1. gas-phase reaction Pd(MeCp)(allyl) → Pd(MeCp) + allyl: a collision-limit estimate on r2SCAN-D4//PBE0-D3(BJ) (remark: not checked against measurements) upper bound on log10(k∞/s⁻¹) at 200 °C -13.3, upper bound on log10(k∞/s⁻¹) at 300 °C -7.4, upper bound on log10(k∞/s⁻¹) at 400 °C -3.3